Task: estimate the rev-vdW-DF2 result for the band of the Si-O stretch of OH bonded to Si (2 modes per cell) at the reacting site before the step O-H* + (O)2Hf(NEtMe)2* → (O)3Hf(NEtMe)* + HNEtMe (earlier: Hf(NEtMe)4 binds at O-H and loses NEtMe as HNEtMe, then the grafted group loses NEtMe as HNEtMe to another O-H) on amorphous SiO2 surface with 4.1 OH groups per nm² (cell area 1.5 nm²) (remark: one small patch, and a learned potential made the glass).
Answer: mean bond distance of the stretching bonds 1.611 Å

Q: What does rev-vdW-DF2 give for the band of the Si-N stretch of NH2 bonded to Hf and Si (4 modes per cell) at the reacting site after the step N-HfCl3* + NH3 → N-HfCl2(NH2)* + HCl (earlier: HfCl4 binds at N-H and loses Cl as HCl) on NH2/NH-terminated β-Si3N4(0001) (6.0 NH2 nm⁻², 6.0 NH nm⁻²) (cell area 1.5 nm²) (remark: the product may have lower forms)?
A: The mean bond distance of the stretching bonds is 1.771 Å.